Calculated properties

Compound, Symmetry, Theory, Result
YZnFeO6, P312, r2SCAN meta-GGA, calculated density 4.893 g/cm³; mean nearest-neighbor separation 1.899 Å; lattice parameter a 5.006 Å; c 4.788 Å; mean Zn–neighbor distance (6 nearest neighbors) 1.979 Å; mean Fe–neighbor distance (6 nearest neighbors) 1.833 Å
TaAuAg, P4/nmm, DFT (PBEsol), density of states within about 0.2 eV of the Fermi energy 0.361 states/eV per atom